DFT results

1. 1T-PtSSe, freestanding sheet, N = 3 layers: MS2 (remark: doubtful) VBM depth below vacuum 5.77 eV
2. YLuO3 (P3m1, no. 156), (11-20) surface, slab thickness = 5.4 Å: PBEsol VBM depth below vacuum 3.94 eV
3. AgCuGeSe3 (Cm, no. 8), (010) surface, slab thickness = 6.2 Å: PBE+D3 VBM depth below vacuum 4.90 eV
4. Mg2H2O3 (P-3m1), sheet, 2 layers: rev-vdW-DF2 VBM depth below vacuum 3.97 eV
5. Sb3GaSe3STe2, sheet: LDA (remark: doubtful) VBM depth below vacuum 5.11 eV
6. MgSn2O3 (P21/m, no. 11), (010) surface, slab thickness = 6.0 Å: PBE VBM depth below vacuum 4.58 eV
7. plumbous bromide (P-3m1, no. 164), freestanding sheet, N = 3 layers: rev-vdW-DF2 VBM depth below vacuum 7.02 eV
8. low-cristobalite gallium(III) phosphate, (110) surface, slab thickness = 14.5 Å: PBE VBM depth below vacuum 8.26 eV
9. wurtzite MgTe (P63mc), (11-20) surface, 11.4 Å film: PBEsol VBM depth below vacuum 5.89 eV
10. baddeleyite (zirconium(IV) oxide), (010) surface, slab thickness = 5.2 Å: HSE06@PBE VBM depth below vacuum 5.08 eV
11. BiSbSe3, freestanding sheet: SCAN VBM depth below vacuum 5.93 eV
12. MgZn3O4 (Amm2, no. 38), (010) surface, slab thickness = 11.9 Å: PBE+D3(BJ) VBM depth below vacuum 5.90 eV